Simulation summary

Ca5Ir3O12 (P-62m), at 600 K by r2SCAN → 50% thermal conductivity accumulation frequency at 100 nm grain size 110 1/cm, 90% thermal conductivity accumulation frequency at 100 nm grain size 243 1/cm